Simulation summary

Compound; Symmetry; Theory; Excess enthalpy over a mechanical mixture of R3̄ NaSbO₃ and R3̄ NaBiO₃ [meV/atom]
BiNa₂SbO₆; R3, no. 146; r2SCAN meta-GGA; 3.322